When substitutional N_O defect at the (010) 180° domain wall of Pca2_1 HfO2 (wall without tetragonal-mode reversal or polar-layer shift, moving with O kept inside its metal tetrahedron, one q = -1 defect per 106 Å² of wall, located at (0.25, 0.75, 0.25) in the non-polar parent cell, 3-fold O site) is calculated with PBEsol on r2SCAN+rVV10 geometries (remark: not checked against measurements), the pristine-wall migration barrier for the same area of wall is 0.463 eV.
When substitutional N_O defect at the (010) 180° domain wall of Pca2_1 Hf0.5Zr0.5O2 (with the tetragonal pattern kept and the polar layers in register, cations ordered in planes that alternate along c, at -2% biaxial strain across the polar axis, charge -1, defect at (0.25, 0.75, 0.25) of the non-polar parent's cell, 3-fold O site, one defect per 53 Å² of wall, wall moving with oxygen staying in its cation tetrahedron) is calculated with r2SCAN on r2SCAN+rVV10 geometries (remark: not checked against measurements), the pristine-wall migration barrier for the same area of wall is 0.078 eV.
We ran LDA on r2SCAN+rVV10 geometries on substitutional Mg_Hf defect at the (010) 180° domain wall of Pca2_1 HfO2 (sign-flipped tetragonal distortion, zero polar-layer shift, Pbca-like at the wall, q = -2, defect at x = 0, y = 0, z = 0 of the nonpolar parent cell, areal density 1/(53 Å²) on the wall, wall migration with oxygen passing through the plane of cations) (remark: not checked against measurements) and found that its pristine-wall migration barrier for the same area of wall is 0.840 eV.
When substitutional Al_Hf defect at the (010) 180° domain wall of Pca2_1 HfO2 (with the tetragonal pattern reversed and the polar layers in register, which is locally Pbca, charge -1, defect at (0, 0, 0) of the non-polar parent's cell, one defect per 53 Å² of wall, wall moving with oxygen staying in its cation tetrahedron) is calculated with r2SCAN+rVV10 (remark: not checked against measurements), the pristine-wall migration barrier for the same area of wall is 2.124 eV.
We ran PBEsol on r2SCAN+rVV10 geometries on (Sc_Al, V_N) defect pair at the 180° domain wall parallel to (10-10) in hexagonal wurtzite AlN (inversion boundary IDB* with zigzag structure, defect charge state +1, located at (0.333, 0.667, 0) and (-0.333, 0.333, 0) of the paraelectric parent cell, periodic wall area 185 Å² per defect, wall moved without bending) (remark: not checked against measurements) and found that its pristine-wall migration barrier for the same area of wall is 5.594 eV.
We ran LDA on r2SCAN+rVV10 geometries on La_Hf–V_O pair at the 180° (010) DW in polar o-phase HfO2 (Pca2_1) (wall: locally Pbca with tetragonal pattern reversed and polar layers in register, charge: +1, defect positions: (0, 0, 0) and (-0.25, -0.25, 0.25) in nonpolar parent cell, site: O (CN 3), wall area per complex: 53 Å², wall motion: O crosses cation plane) (remark: not checked against measurements) and found that its pristine-wall migration barrier for the same area of wall is 0.840 eV.
When substitutional Ti on the Al site at the 180° domain wall lying in the (11-20) plane of wurtzite AlN (armchair domain wall, defect charge +1, wall area per defect 107 Å², moving as a flat plane) is calculated with r2SCAN+rVV10 (remark: not checked against measurements), the pristine-wall migration barrier for the same area of wall is 2.042 eV.
We ran r2SCAN on r2SCAN+rVV10 geometries on substitutional Nb on the Ti site at the 180° domain wall lying in the (100) plane of tetragonal PbTiO3 (strained to match SrTiO3 in a and b, defect carrying charge +1 at (0.5, 0.5, 0.5) in units of the non-polar parent's lattice vectors, sheet density of one defect per 145 Å² of wall, wall translated with a flat profile) (remark: not checked against measurements) and found that its pristine-wall migration barrier for the same area of wall is 0.783 eV.
When V_O at the 180° (100) domain wall in orthorhombic Pca2_1 Hf0.5Zr0.5O2 (with the tetragonal pattern reversed and the polar layers in register, cations ordered in planes that alternate along c, charge +1, defect at (0.25, 0.75, 0.25) of the non-polar parent's cell, 3-fold O site, one defect per 51 Å² of wall, wall moving with oxygen crossing the cation plane) is calculated with r2SCAN on r2SCAN+rVV10 geometries (remark: not checked against measurements), the pristine-wall migration barrier for the same area of wall is 0.105 eV.
We ran LDA on r2SCAN+rVV10 geometries on La_Zr–V_O pair at the 180° (010) DW in polar o-phase ZrO2 (Pca2_1) (wall: locally Pbca with tetragonal pattern reversed and polar layers in register, charge: +1, defect positions: (0, 0, 0) and (-0.25, -0.25, 0.25) in nonpolar parent cell, site: O (CN 3), wall area per complex: 54 Å², wall motion: O crosses cation plane) (remark: not checked against measurements) and found that its pristine-wall migration barrier for the same area of wall is 0.690 eV.
We ran LDA on r2SCAN+rVV10 geometries on Y replacing a host Hf atom at the head-to-tail 90° domain wall lying in the (011) plane of orthorhombic Hf0.5Zr0.5O2 (Pca2_1, No. 29) (a twin that exchanges b and c, by the operation (a,c,b), cations ordered in planes that alternate along a, charge -1, defect at (0, 0, 0) of the non-polar parent's cell, one defect per 75 Å² of wall, wall moving with oxygen staying in its cation tetrahedron) (remark: not checked against measurements) and found that its pristine-wall migration barrier for the same area of wall is 0.088 eV.
We ran PBEsol on r2SCAN+rVV10 geometries on Y_Hf–V_O pair at the 180° (100) DW in polar o-phase HfO2 (Pca2_1) (tetragonal order retained and polar layers in registry across the DW, defect charge +1, sites (0.5, 0, 0.5) and (0.25, -0.25, 0.25) of the nonpolar reference cell, O site coordination 3, 1 pair/51 Å² of DW, DW propagation by intra-tetrahedral O displacement) (remark: not checked against measurements; depends on the cell's width) and found that its pristine-wall migration barrier for the same area of wall is 0.321 eV.